| Formula | System | Method | Remark | Result |
|---|---|---|---|---|
| amorphous indium-gallium oxide (2:1 In:Ga) | In atom (bonded to 6 O at 2.13 to 2.25 Å) (the lower in coupling of 2 such), pristine structure from quench run 4 | r2SCAN with semicore states | such values missed their lab check, which had only other elements; a learned potential made the glass | quadrupole coupling C_Q of ¹¹⁵In -61 MHz |
| amorphous indium-zinc oxide (2:1 In:Zn) | In atom (neighbours O at 2.10, 2.13, 2.16, 2.16, 2.22 and 2.54 Å; nearest metal In at 3.13 Å; 2.95 Å from the defect) at interstitial H (charge +1; as a hydroxyl; nearest metals In at 2.6 Å, Zn at 2.6 Å, In at 2.7 Å, In at 2.7 Å and In at 3.0 Å) | HSE06 on r2SCAN geometries | such values missed their lab check, which had only other elements; a learned potential made the glass; includes a lasting rearrangement of the glass | quadrupole coupling C_Q of ¹¹⁵In 267 MHz; field-gradient asymmetry η 0.08 |
| amorphous In-Zn oxide (In:Zn = 5:1) | In atom (bonded to 6 O at 2.05 to 2.39 Å), defect-free, quenched sample 6 | r2SCAN with semicore states | such values missed their lab check, which had only other elements; a learned potential made the glass | quadrupole coupling C_Q of ¹¹⁵In -175 MHz |
| a-In–Ga–Zn–O with cation ratio In:Ga:Zn = 3:2:1 | In atom (bonded to 4 O; to 5 O without the defect; 2.33 Å from the defect) at an O vacancy holding one H (charge +1; as H on metal; the missing O was bonded to 1 In, 1 Ga and 1 Zn; nearest metals Ga at 1.8 Å, Zn at 1.9 Å, In at 2.3 Å, Ga at 3.2 Å and Ga at 3.5 Å) | r²SCAN | such values missed their lab check, which had only other elements; a learned potential made the glass | quadrupole coupling C_Q of ¹¹⁵In -209 MHz; field-gradient asymmetry η 0.49 |